DFT results

| crystal | system | method | remark | result |
|---|---|---|---|---|
| pristine (010) facet of Pnma NiSi (smallest lattice constant b) | I atom (bonded to Si, and to Ni of the surface) of intact adsorbed SiI4, surface coverage 0.89 nm⁻² | r2SCAN ΔSCF on r2SCAN+rVV10 geometries | its lab check passed, but had no case like this; the thin slab distorts; the surface is metastable, as it has a lower form; partly dissociated, with a bond stretched by over 18%; at best metastable, as a reacted form is lower | core-level I 3d5/2 binding energy (from the Fermi level, calibrated to one measured line) 619.59 eV |
| α-cristobalite SiO$_{2}$(101) surface with 4.9 single silanol groups per nm² | I atom (bonded to Al; accepting an H bond from O; one of 3 alike) of intact adsorbed AlI3, surface coverage 0.61 nm⁻² | HSE06 ΔSCF on r2SCAN+rVV10 geometries | its lab check passed, but had no case like this | core-level I 3d5/2 binding energy (from the vacuum level of the adsorbate-free surface, calibrated to one measured line) 625.65 eV |
| clean monoclinic HfO$_{2}$($\bar{1}$11) surface | I atom (in I3Si; bonded to Si, and to Hf of the surface; one of 2 alike) of reacted SiI4 (split into I3Si (on Hf and O) and I (on Hf)), surface coverage 0.76 nm⁻² | r2SCAN ΔSCF on r2SCAN+rVV10 geometries | its lab check passed, but had no case like this; other products may be lower | core-level I 3d5/2 binding energy (from the vacuum level of the adsorbate-free surface, calibrated to one measured line) 625.97 eV |
| clean CoSi$_{2}$(111) with the surface stacking sequence Si/Co/Si | I atom (bonded to Co and Si of the surface) of reacted TiI4 (split into I3Ti (on Co and Si) and I (on Co and Si)), surface coverage 0.91 nm⁻² | r2SCAN ΔSCF on r2SCAN+rVV10 geometries | its lab check passed, but had no case like this; other products may be lower | core-level I 3d5/2 binding energy (from the Fermi level, calibrated to one measured line) 619.47 eV |